SnBiSbTe4 in #160, two-dimensional (2D) nanosheet, 1 layer by DFT (LDA) -> ionisation energy 5.3 eV
GaAlPSb(11-20) surface in #160, 4.1 Å film by revPBE -> ionisation energy 5.3 eV
Cs2TiPCl in P-6m2, (11-20) surface, 6.4 Å film by DFT-PBEsol -> ionisation energy 2.8 eV
tolbachite (CuCl2) in #12, two-dimensional (2D) nanosheet, 2 layers by PBE0 -> ionisation energy 8.4 eV
KYS2 in R-3m, (11-20) surface, 10.1 Å film by DFT-PBE -> ionisation energy 4.5 eV
AlN(10-10) surface, 10.8 Å film by HSE06@PBE -> ionisation energy 6.6 eV; vs expt.: AlN (P63mc): ionisation energy = 9.5 eV (air-exposed epitaxial film, unchanged after sputter and anneal, synchrotron ARUPS)
MoSe2, sheet by DFT-PBE -> ionisation energy 5.3 eV
ilmenite-type ZnTiO3 in R-3, (0001) surface, 13.8 Å film by DFT-PBEsol -> ionisation energy 6.5 eV
wurtzite SiC(10-10) surface, 16.0 Å film, hydrogen-capped by hybrid DFT (HSE06) -> ionisation energy 5.5 eV
SiO2(110) surface in #82, 18.8 Å film by DFT-PBEsol -> ionisation energy 8.1 eV; vs expt.: SiO2 (amorphous): ionisation energy = 9.4 eV
Ag2ClBr in R-3m, (11-20) surface, 3.9 Å film by PBE+D3(BJ) -> ionisation energy 6.1 eV
HfTiO4(110) surface in #141, 4.8 Å film by DFT-PBE -> ionisation energy 7.6 eV